* Hf2TiSb (I-4), pair: Hf Ti: PET-MAD, in a cluster expansion on structures that the potential relaxed and DFT didn't ordering energy from an MLIP-based cluster expansion 25 meV atom⁻¹
* Rb2SSe2 (No. 36): r2SCAN+rVV10 net magnetic moment μ 0.00 Bohr magnetons per atom
* HfSSc2Se3 (No. 38): r2SCAN+rVV10, from the optical spectrum Drude plasma frequency 3.78 eV
* Ni4P4V5 (No. 87): a learned potential, quasi-harmonic to first order, on a structure that the potential relaxed and DFT didn't αc (300 K, MLIP) 11.2 ppm/°C